DFT results

Formula & System & Method & Remark & Result \\
\hline
α-cristobalite SiO2(101) with 4.9 single silanols per nm² & reaction La-O-H* + SiCl4 → La-O-SiCl3* + HCl (next cycle's ligand exchange; following O-H* + LaCp3 → O-La(C5H5)2* + CpH and then O-La(C5H5)2* + H2O → O-La(C5H5)(OH)* + CpH and then O-La(C5H5)(OH)* + H2O → O-La(OH)2* + CpH; the grafted La is bonded to two O and two OH of the surface), 1.63 nm² cell & RPBE//r2SCAN+rVV10 & not checked against measurements; the starting surface has a lower form & reactant E_ad (negative for exothermic adsorption) -0.17 eV; E(separated products) − E(separated reactants) -0.68 eV; reaction energy ΔE from non-interacting reactants to adsorbed products, desorption not included -0.57 eV; desorption energy of the gas-phase product -0.11 eV \\
InF3 (01-12) surface & ligand transfer F* + Ga(CH3)3 → CH3* + GaF(CH3)2, which hands CH3 to a top In atom (originally bonded to 6 F), 1.17 nm^2 surface supercell & HSE06-D3(BJ)//r2SCAN+rVV10 & not checked against measurements; a ligand has nearly transferred in the adsorbed state & binding energy of the reactant on the surface before reaction (negative if bound) -1.32 eV \\